Calculated properties

MeC(NMe)2* + H2O* → MeC(NMe)(NHMe)* + OH* on Ru(0001), HMe-amd: N,N'-dimethylacetamidine, Me-amd: N,N'-dimethylacetamidinate / r2SCAN+rVV10//rev-vdW-DF2 (remark: the same calculation in rev-vdW-DF2 missed its lab check) / activation energy relative to the separately adsorbed reactants: 0.19 eV
Si vacancy near the interface of SiO2 on the (0001) and (000-1) faces of 4H-SiC, 1.3 Å into the 4H-SiC from interface 2, the C face, (000-1), of 4H-SiC against SiO2, at a site bonded to 4 C, Fermi level at the VBM of 4H-SiC, against Si / HISS (remark: one site in one model; the defect moves or rebonds away from this site; not checked against measurements) / formation energy of the +2 charge state: -0.08 eV / formation energy of the +1 charge state: 1.26 eV / formation energy of the 0 charge state: 4.35 eV / formation energy of the -1 charge state: 7.14 eV / formation energy of the -2 charge state: 11.11 eV
amorphous Si3N4 with 4.3 NH2 and 4.3 NH per nm², carrying the product of RuO4 → RuO4* (with new covalent bonds), H2 adsorbed, simulation cell cross-section 1.16 nm² / rev-vdW-DF2//r2SCAN+rVV10 (remark: not checked against measurements; one patch of a glass that a learned potential made; the precursor's own reaction is doubtful; the slab has a lower form) / non-dissociative adsorption energy (negative if bound): -0.08 eV
reaction 13/2 Mo(s) + CH3CH(CH3)OH(g) → 3 Mo2C(s) + 1/2 MoO2(s) + 4 H2(g) / rev-vdW-DF2 (remark: not checked against measurements) / ZPE-uncorrected reaction energy (electronic energies only): -1.43 eV / reaction free energy ΔG(T = 200 °C, p_i = 1 bar for each gas): -3.79 eV / reaction free energy ΔG(T = 300 °C, p_i = 1 bar for each gas): -4.09 eV / reaction free energy ΔG(T = 400 °C, p_i = 1 bar for each gas): -4.41 eV
the aqueous oxidation of the Si-Si bond of SiH3-SiH3 (a cluster model of silicon) by H2O2 with F⁻, 3 further explicit waters, etchant at 1 mol/L, its parts already together, multistep oxidation / r2SCAN-D4/SMD//B3LYP-D4 (remark: this method missed its lab check) / largest free energy barrier at 25 °C measured from the reactants or any preceding minimum: 61.5 kJ mol⁻¹ / per-bond log10 TST rate (rate in s⁻¹) for 1 M preassociated etchant at T = 25 °C: 2.0
bulk wurtzite Al0.75Sc0.25N, ordered alloy with zigzag chains of the rarer cation, stress-free / r2SCAN+rVV10 (remark: not checked against measurements) / edge a of its 16-atom cell: 6.427 Å / edge b of its 16-atom cell: 6.459 Å / edge c of its 16-atom cell: 4.997 Å
amorphous HfO2 surface with an OH density of 6.7 nm⁻², H2O adsorbed on a full inhibitor layer of hexafluoroacetylacetone (enol) (bound by Hhfac + OH* → C5HO2F6* + H2O; 2.5 per nm²), simulation cell cross-section 1.19 nm² / ωB97M-V//r2SCAN+rVV10 (remark: r2SCAN+rVV10 missed its lab check on layers' densities and losses; one patch of a glass that a learned potential made) / non-dissociative adsorption energy (negative if bound): -0.86 eV
the gas-phase dissociative ionization e⁻ + CdS → Cd⁺ + S + 2 e⁻ / B2GP-PLYP-D3(BJ)//ωB97X-D3(BJ) (remark: not checked against measurements) / E_th (thermochemical, 0 K): 9.84 eV